DFT results

melt-quenched amorphous InGaZnO4 (quench rate 3 K/ps), Zn atom (bonded to 4 O; 3.76 Å from the defect) at an O vacancy holding one H (charge +1; as H on metal; the missing O was bonded to 1 In, 1 Ga and 2 Zn; nearest metals Ga at 1.9 Å, Zn at 2.1 Å, Zn at 2.5 Å, In at 2.6 Å and Ga at 3.5 Å)
functional: r²SCAN
remark: not checked against measurements; a learned potential made the glass; without the cell's charged background, about 0.2 eV higher per unit of positive charge; with the core hole its sign may differ
initial-state Zn 1s binding-energy shift (relative to its element's mean in the defect-free film): 0.27 eV
initial-state Zn 1s binding-energy shift (relative to the same atom without the defect): 0.12 eV

amorphous In-Ga-Zn oxide (In:Ga:Zn = 1:1:2), Zn atom (bonded to 3 O; to 4 O without the defect; 1.66 Å from the defect) at an O vacancy (charge 0; the missing O was bonded to 2 In and 2 Zn; nearest metals Zn at 1.7 Å, In at 1.7 Å, In at 2.3 Å, Zn at 3.0 Å and Ga at 3.5 Å)
functional: r²SCAN
remark: not checked against measurements; a learned potential made the glass; the structure isn't a minimum in HSE06; with the core hole its sign may differ
initial-state Zn 1s binding-energy shift (relative to its element's mean in the defect-free film): 0.21 eV
initial-state Zn 1s binding-energy shift (relative to the same atom without the defect): 0.81 eV

amorphous Ga-Zn oxide (Ga:Zn = 1:1), Zn atom (bonded to 4 O; 3.88 Å from the defect) at interstitial H (charge +1; as a hydroxyl; nearest metals Ga at 2.4 Å, Ga at 2.4 Å, Ga at 2.9 Å, Ga at 3.1 Å and Ga at 3.7 Å)
functional: r²SCAN
remark: not checked against measurements; a learned potential made the glass; without the cell's charged background, about 0.2 eV higher per unit of positive charge; with the core hole its sign may differ
initial-state Zn 1s binding-energy shift (relative to its element's mean in the defect-free film): 0.24 eV
initial-state Zn 1s binding-energy shift (relative to the same atom without the defect): 0.03 eV

amorphous 1:2:1 indium-gallium-zinc oxide, Zn atom (bonded to 4 O; 3.87 Å from the defect) at interstitial H (charge +1; as a hydroxyl; nearest metals Zn at 2.4 Å, In at 2.6 Å, In at 2.6 Å, Ga at 2.9 Å and Ga at 3.0 Å)
functional: r²SCAN
remark: not checked against measurements; a learned potential made the glass; without the cell's charged background, about 0.2 eV higher per unit of positive charge; with the core hole its sign may differ
initial-state Zn 1s binding-energy shift (relative to its element's mean in the defect-free film): -0.09 eV
initial-state Zn 1s binding-energy shift (relative to the same atom without the defect): 0.34 eV